Al2O3 [Cm] / r2SCAN, of the electrons alone, at long wavelengths / index of refraction (n) 1.684 / birefringence magnitude 0.036; vs measured: Al2O3 (corundum, R-3c): refractive index = 1.76 (average value); Al2O3 (phase not stated): size of the birefringence = 0.008
LuCuO3 [Pnma] / HSE06, on the structure from r2SCAN+U, of the electrons alone, at long wavelengths / index of refraction (n) 2.994 / birefringence magnitude 0.229
Zn$_{10}$Si$_{9}$As$_{12}$P$_{4}$Te$_{4}$ [I$\bar{4}$] / r2SCANh, of the electrons alone, at long wavelengths / index of refraction (n) 3.134 / birefringence magnitude 0.013
TiAgLiO$_{3}$ [C2/m] / HSE06, of the electrons alone, at long wavelengths / index of refraction (n) 2.292 / birefringence magnitude 0.170
Nb$_{2}$SnCoO$_{8}$ [C2/m] / HSE06, on the structure from r2SCAN+U, of the electrons alone, at long wavelengths / index of refraction (n) 2.184 / birefringence magnitude 0.308
YTiRuO6 [P1] / HSE06, on the structure from r2SCAN, of the electrons alone, at long wavelengths / index of refraction (n) 2.323 / birefringence magnitude 0.334
TaFeO$_{4}$ [P2$_{1}$/c] / HSE06, on the structure from r2SCAN+U, of the electrons alone, at long wavelengths / index of refraction (n) 2.306 / birefringence magnitude 0.134
LuBO$_{3}$ [P6$_{3}$/m] / PBE0, of the electrons alone, at long wavelengths / index of refraction (n) 1.733 / birefringence magnitude 0.001
PdS₂U [P2₁/c, no. 14] / PBEsol+U, on the structure from r2SCAN, of the electrons alone, at long wavelengths / index of refraction (n) 4.175 / birefringence magnitude 0.540
GaLuCs$_{2}$O$_{4}$ [P1] / r2SCANh, of the electrons alone, at long wavelengths / index of refraction (n) 1.728 / birefringence magnitude 0.008
BiLiS$_{2}$ [Fd$\bar{3}$m] / HSEsol, of the electrons alone, at long wavelengths / index of refraction (n) 2.950 / birefringence magnitude 0.000
CaAlO$_{4}$B [Ccc2] / HSEsol, of the electrons alone, at long wavelengths / index of refraction (n) 1.581 / birefringence magnitude 0.045
V$_{2}$NiO$_{6}$ [P2$_{1}$/c] / HSE06, on the structure from r2SCAN+U, of the electrons alone, at long wavelengths / index of refraction (n) 2.430 / birefringence magnitude 0.389
Ti$_{3}$CdO$_{7}$ [Cc] / HSE06, of the electrons alone, at long wavelengths / index of refraction (n) 2.287 / birefringence magnitude 0.111
TiOTe [P2$_{1}$3] / r2SCAN+U, of the electrons alone, at long wavelengths / index of refraction (n) 4.307 / birefringence magnitude 0.000
Cu2MnTi2O8 [C2/m] / HSE06, on the structure from r2SCAN+U, of the electrons alone, at long wavelengths / index of refraction (n) 2.305 / birefringence magnitude 0.284
MnTiGeO5 [P-1] / HSE06, on the structure from r2SCAN+U, of the electrons alone, at long wavelengths / index of refraction (n) 2.038 / birefringence magnitude 0.142
WBi$_{2}$O$_{6}$ [Aea2] / HSE06, of the electrons alone, at long wavelengths / index of refraction (n) 2.276 / birefringence magnitude 0.055
TiCuF$_{6}$ [P2/c] / HSE06, on the structure from r2SCAN+U+rVV10, of the electrons alone, at long wavelengths / index of refraction (n) 1.602 / birefringence magnitude 0.032
Ga$_{5}$Mg$_{5}$SrBa$_{4}$Na$_{5}$Se$_{20}$ [I$\bar{4}$] / r2SCAN, of the electrons alone, at long wavelengths / index of refraction (n) 2.243 / birefringence magnitude 0.047
Zr$_{5}$Lu$_{8}$O$_{22}$ [Amm2] / r2SCAN0, of the electrons alone, at long wavelengths / index of refraction (n) 1.795 / birefringence magnitude 0.057
MgLa$_{2}$O$_{4}$ [Cmce] / PBE0, of the electrons alone, at long wavelengths / index of refraction (n) 2.038 / birefringence magnitude 0.103
Ta$_{2}$Ti$_{4}$O$_{13}$ [C2/c] / r2SCANh, of the electrons alone, at long wavelengths / index of refraction (n) 2.376 / birefringence magnitude 0.115